[r2SCAN] PuNiC₂ (plutonium nickel carbide) (Amm2, no. 38): density of electronic states at ε_F = 0.46 per eV per atom
[r2SCAN+U] NaMn2H2Si3BO11 (P-1): energy above the convex hull = 0.0 meV/atom, theoretical density = 3.18 g/cc
[r2SCAN+U] CuPd₂PtO₆ (copper palladium platinum oxide) (Cmmm, no. 65): nearest-neighbour Pt–O distance = 1.94 Å, nearest-neighbour Pd–O distance = 1.99 Å, nearest-neighbour Cu–O distance = 2.11 Å
[r2SCAN+rVV10] TmBi (Fm-3m): volume = 29.7 Å^3/atom
[r2SCAN+U] MoSi2O6 (C2/c): average QTAIM atomic volume of Mo = 10.8 Å³, average QTAIM atomic volume of Si = 2.7 Å³, average QTAIM atomic volume of O = 15.5 Å³
[r2SCAN] V₄MoFe intermetallic (P4/mmm, no. 123): Im ε_inter at ħω = 3 eV = 23, Im ε_inter at ħω = 5 eV = 10
[r2SCAN + SOC] Zn₂MnAl₃S₈ (zinc manganese aluminum sulfide) (R-3m, no. 166): MAE per unit volume = 0.0059 MJ/m³, magnetocrystalline anisotropy energy = 0.0094 meV per magnetic atom, spin magnetisation = 0.18 T
[r2SCAN] Cr₂S₃ (chromium sulfide) (R-3c, no. 167): avg. spin mag. moment per Cr (own + induced) = 3 Bohr magnetons
[r2SCAN] PbCuF₆ (lead copper fluoride) (P-1, no. 2): Cu atomic magnetic moment μ(Cu) = 0.80 Bohr magnetons
[r2SCAN] MgNb2O6 (C2/m): average QTAIM atomic volume of Mg = 5.4 Å³, average QTAIM atomic volume of Nb = 9.4 Å³, average QTAIM atomic volume of O = 14.5 Å³
[r2SCAN] FeRh₆Pt₅ intermetallic (Immm, no. 71): Fe-site V_zz = 0.47 ×10²¹ V/m², asymmetry parameter η of the Fe EFG tensor = 0.82
[r2SCAN] La6Co2In (Immm): unscreened plasma frequency = 1.73 eV, rms Fermi velocity ⟨v_F²⟩^(1/2) = 1.70 ×10⁵ m/s, product of resistivity and mean free path = 31.7 ×10⁻¹⁶ Ω m², ħω_p,min = 1.63 eV, highest plasma frequency ω_p in any direction = 1.86 eV, electrical resistivity times electron mean free path (ρ·λ) for transport along the best axis = 28.6 ×10⁻¹⁶ Ω m²